First-principles data

| Compound | Space group | Functional | Mixing energy relative to AgInO$_2$ and AgGaO$_2$ in the R$\bar{3}$m structure [meV atom⁻¹] |
|---|---|---|---|
| Ag$_3$In$_2$GaO$_6$ | C2/m, no. 12 | DFT (LDA) | 11.35 |
| Ag3InGa2O6 | C2/m | DFT (LDA) | 11.91 |